amorphous In-Ga-Zn oxide (In:Ga:Zn = 1:3:6), Zn atom (with a share of the trapped electrons; neighbours O at 2.00, 2.02 and 2.05 Å; nearest metal Zn at 2.53 Å; 1.69 Å from the defect) at an O vacancy (charge 0; the missing O was bonded to 1 Ga and 3 Zn; nearest metals Zn at 1.7 Å, Zn at 1.7 Å, Zn at 1.9 Å, Ga at 2.1 Å and Ga at 3.3 Å) by LAK ΔSCF on r²SCAN geometries (remark: not checked against measurements; a learned potential made the glass) -> ΔBE(Zn 2p) relative to the Zn mean in the defect-free film -0.10 eV
m-hafnium(IV) oxide, (S_O–Nb_Hf) defect complex, charge 0, spin 1/2, on the O site with 3 Hf at a mean 2.08 Å, about C1 symmetry, nucleus: O with 1 Nb at 2.11 Å and 3 Hf at 2.15 to 2.24 Å, 2.11 Å from the atom with the most spin, the higher in isotropic coupling's size of 2 such by PBEsol on HSE06 geometries -> ¹⁷O A_iso 0.36 MHz, ¹⁷O dipolar hyperfine coupling T (A∥ = a_iso + 2T) -6.33 MHz, oxygen-17 quadrupole coupling constant (QCC) 0.74 MHz, N↑ − N↓ in the atom's Voronoi cell 0.053 electrons
amorphous phase of In-Ga-Zn-O with 2:3:1 cation stoichiometry, O atom (bonded to 1 In and 2 Ga; 2.79 Å from the defect) at an O vacancy (charge 0; the missing O was bonded to 2 In and 2 Ga; nearest metals Ga at 1.7 Å, In at 1.9 Å, Ga at 2.6 Å, In at 2.7 Å and Ga at 3.6 Å) by HSE06 on r²SCAN geometries (remark: such values missed their lab check; a learned potential made the glass) -> nuclear quadrupole coupling constant C_Q of ¹⁷O 4.32 MHz
bare bixbyite In2O3(111), recoil ejection of O from the surface, outermost O atom with 3 O-In bonds to the surface, recoil along the outward surface normal, 1.78 nm² cell, 0 K by r²SCAN molecular dynamics (remark: not checked against measurements) -> estimated residual outward kinetic energy of O after escape, for a recoil energy of 6.627 eV 0.25 eV, estimated residual outward kinetic energy of O after escape, for a recoil energy of 8.651 eV 2.39 eV